thermal ALD of Rh on Rh(111) from [RhCl(CO)2]2, then HCOOH (doses: 10 Pa for 2 s then 100 Pa for 10 s, with 5 s purges) was studied in a mean-field microkinetic model on RPBE//rev-vdW-DF2 (worse than guessing on published processes) (remark: this model missed its lab check; the model has no sink for the precursor's carbon, so any that stays limits growth; no growth of Rh; that may be false, as this functional puts deposition too far uphill), where its net Rh growth per cycle at 100 °C equals 0.0059 atoms/nm².